DFT results

compound & space group & theory & remark & result \\
\hline
calcium chloride iodide & No. 12 & vdW-DF3-opt1 & doubtful & hole eff. mass (directional harmonic avg.) 0.967 m0 \\
ordered Cd$_{0.5}$Hg$_{0.25}$Zn$_{0.25}$Te & No. 156 & DFT (r2SCAN) & - & hole eff. mass (directional harmonic avg.) 0.159 m0 \\
NaLiZnSe2 & P3m1 & DFT-PBEsol & - & hole eff. mass (directional harmonic avg.) 0.446 m0; shear modulus (VRH average) 20.09 GPa; polycrystalline Young's modulus (Hill) 50.78 GPa; C11 74.98 GPa; C12 28.84 GPa \\
Zn$_3$Al$_2$Se$_6$ (zinc aluminum selenide) & No. 146 & DFT-PBEsol & - & hole eff. mass (directional harmonic avg.) 0.812 m0; shear modulus (VRH average) 24.25 GPa; polycrystalline Young's modulus (Hill) 61.58 GPa; C11 74.04 GPa; C12 29.60 GPa; C13 23.40 GPa \\
Li$_2$Pb$_2$Se$_3$ (lithium lead selenide) & No. 12 & MN15-L & - & hole eff. mass (directional harmonic avg.) 0.661 m0 \\
CsRbLi2ZrSe4 & P2 & DFT (r2SCAN) & - & hole eff. mass (directional harmonic avg.) 1.066 m0 \\
B5N2P2As & I-4m2 & r2SCAN+rVV10 & - & hole eff. mass (directional harmonic avg.) 0.275 m0 \\
Cu2InAlSe3S & P1 & HISS & - & hole eff. mass (directional harmonic avg.) 0.489 m0; shear modulus (VRH average) 29.27 GPa; polycrystalline Young's modulus (Hill) 76.76 GPa; largest normal-mode wavenumber at the simulation cell's Brillouin-zone center 419.9 cm^-1; mixing enthalpy with respect to I-4 Cu$_2$InAlS$_4$ and I-4 Cu$_2$InAlSe$_4$ 3.921 meV per atom; Poisson's ratio (Hill) 0.311 \\
Pb2SnBr6 & R-3m & mTASK & - & hole eff. mass (directional harmonic avg.) 2.481 m0 \\
ordered BaZn$_{0.75}$Hg$_{0.25}$As & No. 1 & r2SCAN+D3(BJ)-ATM & doubtful & hole eff. mass (directional harmonic avg.) 0.875 m0 \\
Sc5GaN6 & P2/m & TASK & - & hole eff. mass (directional harmonic avg.) 0.403 m0 \\
Ca$_2$MgS$_3$ (calcium magnesium sulfide) & No. 164 & DFT (r2SCAN) & - & hole eff. mass (directional harmonic avg.) 0.559 m0 \\